Calculated properties

Crystal	Symmetry	System	Theory	Remark	Result	experiment
InGa3Se4	P3m1	-	PBE+D3(BJ)	-	wavenumber of the lowest-lying optical phonon at the Brillouin zone centre (negative if imaginary) 19.90 cm⁻¹	-
ScCu$_2$GaO$_4$	P-3m1, no. 164	-	MACE-MPA-0 (machine-learned potential)	-	atomic volume 12.4 Å3/atom	-
silver tetrafluoroaurate (AgAuF$_4$)	I4/mcm, no. 140	ε$_{biax}$ = +2% in the (001) plane	PBEsol+D3(BJ)	-	computed band gap 0.90 eV	-
BaCr$_2$SnO$_6$	P4/mmm, no. 123	-	PET-OMat-S (machine-learned potential)	without LO-TO splitting	highest-frequency Γ mode without LO–TO splitting 587 cm⁻¹	-
InAl$_2$N$_3$	P3m1, no. 156	-	DFT-r2SCAN	-	computed band gap 1.59 eV	-
HfTi$_3$AlN$_3$	P-6m2, no. 187	+2% axial strain along [11-20] at fixed cross-section	PET-OMat-S (machine-learned potential)	-	energy relative to the unstrained structure 5.033 meV atom⁻¹; uniaxial stress (tension positive) 6.564 GPa	-
sulvanite-type copper tantalum selenide	P-43m, no. 215	-	DFT-r2SCAN	-	electron effective mass 1.06 m_0	-
WCo$_3$	Pm-3m, no. 221	-	DFT (LDA)	-	average DOS within approximately ±0.2 eV of the Fermi level 0.914 states/eV per atom; mean Fermi speed 2.197 10⁵ m/s; largest local spin magnetic moment μ$_{spin}$ 0.000 μ_B	-
BaWO$_3$	Pm-3m, no. 221	-	PET-OMat-S (machine-learned potential)	-	bulk modulus B 146 GPa	-
HfZr2C3	I4/mmm	on the lattice of HfTa2C3	DFT-PBE	-	c-axis resistivity scaling figure of merit (ρ$_{0λ}$) 31.29 10⁻¹⁶ Ω m²	-
rutile hafnium(IV) oxide	-	-	WC	doubtful: it includes the strain energy of another functional's geometry	energy relative to the P21/c phase 52.72 meV atom⁻¹	-
niobium(IV) sulfide (NbS$_2$)	-	free-standing 2D crystal	DFT-PBE	-	average DOS within approximately ±0.2 eV of the Fermi level 0.590 states/eV per atom	-
Ta4Nb3C7	R-3m	+1% biaxial strain in the (0001) plane	PET-OMat-S (machine-learned potential)	-	atomic volume 11.4 Å3/atom	-
niobium monohydride (NbH)	I4/mmm, no. 139	+1.5% biaxial (001) strain at constant perpendicular cell length	DFT-r2SCAN	-	average nearest-neighbor distance 1.956 Å; shortest H nearest-neighbour distance 1.956 Å; largest H–ligand distance in the first coordination shell 1.956 Å	-
TiSnTaSe$_6$	-	free-standing 2D crystal	DFT-r2SCAN	-	ΔE$_f$ -0.83 eV atom⁻¹	-
SrCaSn$_2$O$_6$	P4/mmm, no. 123	-	DFT-PBE	-	G$_{Hill}$ 83.52 GPa; Young's modulus E in the Hill approximation 210.4 GPa; elastic stiffness constant C$_{11}$ 283.3 GPa; elastic stiffness constant C$_{12}$ 78.28 GPa; elastic stiffness constant C$_{13}$ 76.04 GPa	-
InTe	-	sheet, on the lattice of InSe	HSE06@PBE	-	conduction band minimum below the vacuum level 3.38 eV	-
AlSb	F-43m	+4.5% biaxial strain in the (111) plane, other dimensions held	RPBE	-	energy relative to the unstrained structure 40.66 meV atom⁻¹; mean in-plane normal stress in the tension-positive convention 4.219 GPa	-
MnP-type iron monoarsenide	Pnma, no. 62	-	DFT-PBEsol	-	average DOS within approximately ±0.4 eV of the Fermi level 0.623 states/eV per atom; largest local spin magnetic moment μ$_{spin}$ 0.908 μ_B	ordered moment = 0.5 μB (MnP type, for Fe, double-helical spin order)
BaLaBiCl$_8$	C2, no. 5	under uniaxial strain of -1% in the [010] direction	DFT-PBEsol	doubtful	electron effective mass 0.94 m_0	-
ZrSi$_3$C$_2$Ge$_2$	P3m1, no. 156	-	DFT-PBE	-	unit-cell parameter a 3.224 Å; cell parameter along the c axis 13.62 Å; ρ 4.669 g cm⁻³; average nearest-neighbor distance 2.123 Å	-
Re$_2$SSe$_3$	P3m1, no. 156	-	rVV10	-	average DOS within approximately ±0.2 eV of the Fermi level 0.705 states/eV per atom	-
TiTaSi4	Amm2	+0.5% uniaxial strain along [010]	MACE-MPA-0 (machine-learned potential)	-	atomic volume 14.5 Å3/atom	-
Cd$_4$Mg$_2$S$_5$Te	P3m1, no. 156	-	PET-MAD-S 1.6+D3(BJ) (machine-learned potential)	-	elastic stiffness constant C$_{44}$ 14.39 GPa; Poisson's ratio (Hill) 0.367; polycrystalline longitudinal sound velocity 4.292 km/s; shear sound speed (polycrystalline) 1.969 km/s; Debye temperature Θ$_D$ from the average sound velocity 224.2 K	-
Ag2Cd	P63/mmc	on the lattice of Cu2Cd	DFT-PBEsol	-	average nearest-neighbor distance 2.582 Å; mean radius of the first coordination shell around the silver site 2.584 Å	-
CsRbIn$_2$BrCl$_5$	Imm2, no. 44	-	MACE-MPA-0 (machine-learned potential)	-	ΔE$_f$ -1.53 eV atom⁻¹	-
HfNbV$_2$O$_8$	P2/m, no. 10	+4.5% biaxial (001) strain at constant perpendicular cell length	DFT (LDA)	-	magnetization M 0.25 μ_B/atom	-
SrPbF$_4$	P4/mmm, no. 123	-	DFT-PBEsol	without LO-TO splitting	highest-frequency Γ mode without LO–TO splitting 339 cm⁻¹	-
Ag$_2$PbAsI	P3m1, no. 156	ε$_{biax}$ = -1.5% in the (0001) plane	DFT-PBEsol	-	unit-cell parameter a 4.352 Å; cell parameter along the c axis 8.044 Å; ρ 7.864 g cm⁻³; average nearest-neighbor distance 2.714 Å; shortest I nearest-neighbour distance 2.933 Å; largest I–ligand distance in the first coordination shell 3.584 Å	-
Ta$_2$MoCo$_9$	R3m, no. 160	ε$_{biax}$ = -1.6% in the (0001) plane	DFT-PBEsol	-	unit-cell parameter a 4.985 Å; cell parameter along the c axis 18.58 Å; ρ 12.31 g cm⁻³; average nearest-neighbor distance 2.428 Å; shortest Co nearest-neighbour distance 2.361 Å; largest Co–ligand distance in the first coordination shell 2.624 Å	-
LiGdSiO4	Pnma	-	PBE+U	-	magnetization M 1.00 μ_B/atom	-
ZrTiV$_2$N$_4$	P2/m, no. 10	ε$_{biax}$ = +1.2% in the (001) plane	DFT-r2SCAN	doubtful	largest Zr–ligand distance in the first coordination shell 2.208 Å; out-of-plane strain ε$_⊥$ for the (001) orientation -0.944 %	-